Simulation summary

compound & functional & remark & result \\
\hline
Ti$_3$Ir/a-HfO$_2$ interface & r²SCAN & a learned potential made the glass & metal work function after separation from the dielectric 3.53 eV; ideal work of separation with unrelaxed surfaces 3.64 J/m^2 \\
Co$_3$Ir/a-ZrO$_2$ interface & r²SCAN & a learned potential made the glass & metal work function after separation from the dielectric 4.45 eV; ideal work of separation with unrelaxed surfaces 2.15 J/m^2 \\
HfPd/a-HfO$_2$ interface & r²SCAN & a learned potential made the glass & metal work function after separation from the dielectric 3.70 eV; ideal work of separation with unrelaxed surfaces 2.97 J/m^2 \\
Pb$_3$Cr/a-HfO$_2$ interface & r²SCAN & a learned potential made the glass & metal work function after separation from the dielectric 3.89 eV; ideal work of separation with unrelaxed surfaces 0.537 J/m^2 \\
Pd$_3$Cu/a-ZrO$_2$ interface & r²SCAN & a learned potential made the glass & metal work function after separation from the dielectric 4.79 eV; ideal work of separation with unrelaxed surfaces 1.33 J/m^2 \\
NbTl/a-Al$_2$O$_3$ interface & r²SCAN & a learned potential made the glass & metal work function after separation from the dielectric 3.76 eV; ideal work of separation with unrelaxed surfaces 0.475 J/m^2 \\
Lu$_3$Ta/a-HfO$_2$ interface & r²SCAN & a learned potential made the glass & metal work function after separation from the dielectric 3.07 eV; ideal work of separation with unrelaxed surfaces 3.94 J/m^2 \\
W$_3$Pt/a-ZrO$_2$ interface & r²SCAN & a learned potential made the glass & metal work function after separation from the dielectric 4.39 eV; ideal work of separation with unrelaxed surfaces 2.99 J/m^2 \\
Pt3Nb on amorphous Al2O3 & r²SCAN & a learned potential made the glass & metal work function after separation from the dielectric 4.68 eV; ideal work of separation with unrelaxed surfaces 1.80 J/m^2 \\
Mo$_3$Ti/a-Al$_2$O$_3$ interface & r²SCAN & a learned potential made the glass & metal work function after separation from the dielectric 3.86 eV; ideal work of separation with unrelaxed surfaces 2.50 J/m^2 \\
AlY/a-Al$_2$O$_3$ interface & r²SCAN & a learned potential made the glass & metal work function after separation from the dielectric 2.98 eV; ideal work of separation with unrelaxed surfaces 2.56 J/m^2 \\
Bi$_3$Ru/a-HfO$_2$ interface & r²SCAN & a learned potential made the glass & metal work function after separation from the dielectric 4.04 eV; ideal work of separation with unrelaxed surfaces 0.174 J/m^2 \\
Al$_3$Cd/a-Al$_2$O$_3$ interface & r²SCAN & a learned potential made the glass & metal work function after separation from the dielectric 4.12 eV; ideal work of separation with unrelaxed surfaces 1.34 J/m^2 \\
Al$_3$Tl/a-HfSiO$_4$ interface & r²SCAN & a learned potential made the glass & metal work function after separation from the dielectric 3.93 eV; ideal work of separation with unrelaxed surfaces 0.835 J/m^2 \\
Pt$_3$Si/a-HfSiO$_4$ interface & r²SCAN & a learned potential made the glass & metal work function after separation from the dielectric 5.15 eV; ideal work of separation with unrelaxed surfaces 0.697 J/m^2 \\
Mo$_3$Ir/a-HfSiO$_4$ interface & r²SCAN & a learned potential made the glass & metal work function after separation from the dielectric 4.07 eV; ideal work of separation with unrelaxed surfaces 1.61 J/m^2 \\
Mo3Sn on amorphous Al2O3 & r²SCAN & a learned potential made the glass & metal work function after separation from the dielectric 4.27 eV; ideal work of separation with unrelaxed surfaces 0.761 J/m^2 \\
Mg$_3$Ba/a-Al$_2$O$_3$ interface & r²SCAN & a learned potential made the glass & metal work function after separation from the dielectric 2.27 eV \\
MoNi/a-ZrO$_2$ interface & r²SCAN & a learned potential made the glass & metal work function after separation from the dielectric 4.28 eV; ideal work of separation with unrelaxed surfaces 2.53 J/m^2 \\
Ru3Pt on amorphous Al2O3 & r²SCAN & a learned potential made the glass & metal work function after separation from the dielectric 4.80 eV; ideal work of separation with unrelaxed surfaces 1.42 J/m^2 \\
CoNb/a-HfSiO$_4$ interface & r²SCAN & a learned potential made the glass & metal work function after separation from the dielectric 3.85 eV; ideal work of separation with unrelaxed surfaces 1.66 J/m^2 \\
MnSi3 on amorphous Al2O3 & r²SCAN & a learned potential made the glass & metal work function after separation from the dielectric 4.71 eV; ideal work of separation with unrelaxed surfaces 1.25 J/m^2 \\
Os$_3$Ni/a-HfSiO$_4$ interface & r²SCAN & a learned potential made the glass & metal work function after separation from the dielectric 4.67 eV; ideal work of separation with unrelaxed surfaces 1.07 J/m^2 \\
IrMo/a-HfO$_2$ interface & r²SCAN & a learned potential made the glass & metal work function after separation from the dielectric 4.25 eV; ideal work of separation with unrelaxed surfaces 2.70 J/m^2 \\
manganese/a-Al$_2$O$_3$ interface & r²SCAN & a learned potential made the glass & metal work function after separation from the dielectric 4.25 eV; ideal work of separation with unrelaxed surfaces 2.23 J/m^2 \\
Sr$_3$Pd/a-HfO$_2$ interface & r²SCAN & a learned potential made the glass & metal work function after separation from the dielectric 2.61 eV \\
Ba$_3$Pt/a-HfO$_2$ interface & r²SCAN & a learned potential made the glass & metal work function after separation from the dielectric 2.27 eV \\
CaRu/a-ZrO$_2$ interface & r²SCAN & a learned potential made the glass & metal work function after separation from the dielectric 2.85 eV; ideal work of separation with unrelaxed surfaces 2.95 J/m^2 \\
Pb$_3$Ca/a-Al$_2$O$_3$ interface & r²SCAN & a learned potential made the glass & metal work function after separation from the dielectric 2.79 eV; ideal work of separation with unrelaxed surfaces 1.32 J/m^2 \\
Ti$_3$La/a-ZrO$_2$ interface & r²SCAN & a learned potential made the glass & metal work function after separation from the dielectric 2.99 eV; ideal work of separation with unrelaxed surfaces 3.86 J/m^2 \\
BaCd on amorphous Al2O3 & r²SCAN & a learned potential made the glass & metal work function after separation from the dielectric 2.27 eV; ideal work of separation with unrelaxed surfaces 2.10 J/m^2 \\
Al$_3$Si/a-Al$_2$O$_3$ interface & r²SCAN & a learned potential made the glass & metal work function after separation from the dielectric 4.22 eV; ideal work of separation with unrelaxed surfaces 1.80 J/m^2 \\